First-principles data

With r2SCAN, we obtain for cubic HfC [Fm-3m] (shear plane (001), shear direction [110], remaining stresses zero) a d_min(Hf–C) at peak stress (neighbor pairs of the unstrained lattice) of 2.3 Å and a d_max(Hf–C) at peak stress over pairs that are neighbors at zero strain of 2.45 Å.